DFT results

crystal; space group; functional; result
LaZrCo₂; P4/mmm; MACE-MPA-0 (machine-learned potential); "C44 8.41 GPa; Poisson's ratio (Hill) 0.397"
CaPdRhGe2; I-4m2; PET-OMat-S (machine-learned potential); "C44 40.62 GPa; Poisson's ratio (Hill) 0.338; polycrystalline longitudinal elastic wave velocity v_l 4.330 km s⁻¹; shear sound speed (polycrystalline) 2.141 km s⁻¹; Θ_D (elastic) 269.6 K"
Sn₂GeSi₅; R3m; PET-OMat-S (machine-learned potential); "C44 36.79 GPa; Poisson's ratio (Hill) 0.246; empirical-model Hv 5.909 GPa; polycrystalline longitudinal elastic wave velocity v_l 5.500 km s⁻¹; shear sound speed (polycrystalline) 3.190 km s⁻¹; Θ_D (elastic) 363.8 K"
NaGaSe₂; P-3m1; PET-OMat-S (machine-learned potential); "C44 15.07 GPa; Poisson's ratio (Hill) 0.322; polycrystalline longitudinal elastic wave velocity v_l 3.773 km s⁻¹; shear sound speed (polycrystalline) 1.932 km s⁻¹; Θ_D (elastic) 228.4 K"
WPd₄; I4/m; MACE-MPA-0 (machine-learned potential); "C44 125.8 GPa; Poisson's ratio (Hill) 0.324; polycrystalline longitudinal elastic wave velocity v_l 4.957 km s⁻¹; shear sound speed (polycrystalline) 2.530 km s⁻¹; Θ_D (elastic) 340.3 K"
Cd₄SSe₂Te; R3m; Stillinger-Weber (force field); "C44 26.91 GPa; Poisson's ratio (Hill) 0.266; polycrystalline longitudinal elastic wave velocity v_l 3.974 km s⁻¹; shear sound speed (polycrystalline) 2.246 km s⁻¹; Θ_D (elastic) 243.8 K"
Y₂SiBr₂; R-3m; rVV10; "C44 11.64 GPa; Poisson's ratio (Hill) 0.264"
Ga4P2AsSb; P-4m2; PET-OMat-S (machine-learned potential); "C44 47.37 GPa; Poisson's ratio (Hill) 0.245; empirical-model Hv 5.658 GPa; polycrystalline longitudinal elastic wave velocity v_l 4.858 km s⁻¹; shear sound speed (polycrystalline) 2.824 km s⁻¹; Θ_D (elastic) 324.5 K"
Ag₂HgSnS₄; I-42m; PET-MAD-S 1.6 (machine-learned potential); "C44 16.25 GPa; Poisson's ratio (Hill) 0.400; polycrystalline longitudinal elastic wave velocity v_l 3.507 km s⁻¹; shear sound speed (polycrystalline) 1.431 km s⁻¹; Θ_D (elastic) 165.4 K"
InGa₄As₅; R3m; PBEsol; "C44 33.57 GPa; Poisson's ratio (Hill) 0.256; empirical-model Hv 5.712 GPa; polycrystalline longitudinal elastic wave velocity v_l 4.635 km s⁻¹; shear sound speed (polycrystalline) 2.654 km s⁻¹; Θ_D (elastic) 305.4 K"
Ba₃La₄O₉; R-3; MACE-MPA-0 (machine-learned potential); "C44 20.93 GPa; Poisson's ratio (Hill) 0.346; polycrystalline longitudinal elastic wave velocity v_l 4.726 km s⁻¹; shear sound speed (polycrystalline) 2.293 km s⁻¹; Θ_D (elastic) 281.6 K"
RbAlIn₂Cl₆; R3; HSE06; C44 2.17 GPa
Sc₃Ag₂Zn; P4/mmm; MACE-MPA-0 (machine-learned potential); "C44 49.62 GPa; Poisson's ratio (Hill) 0.285; polycrystalline longitudinal elastic wave velocity v_l 4.437 km s⁻¹; shear sound speed (polycrystalline) 2.432 km s⁻¹; Θ_D (elastic) 298.0 K"
Sc₄RhIn; P4/mmm; MACE-MPA-0 (machine-learned potential); "C44 40.23 GPa; Poisson's ratio (Hill) 0.311; polycrystalline longitudinal elastic wave velocity v_l 4.582 km s⁻¹; shear sound speed (polycrystalline) 2.400 km s⁻¹; Θ_D (elastic) 286.4 K"
YPt₂Li; I4/mmm; PET-OMAD-S (machine-learned potential); "C44 42.75 GPa; Poisson's ratio (Hill) 0.361; polycrystalline longitudinal elastic wave velocity v_l 3.672 km s⁻¹; shear sound speed (polycrystalline) 1.714 km s⁻¹; Θ_D (elastic) 223.7 K"
Li₂TiF₆ (lithium hexafluorotitanate); P-31m; PET-MAD-S 1.6 (machine-learned potential); "C44 49.83 GPa; Poisson's ratio (Hill) 0.224; polycrystalline longitudinal elastic wave velocity v_l 6.131 km s⁻¹; shear sound speed (polycrystalline) 3.656 km s⁻¹; Θ_D (elastic) 558.7 K"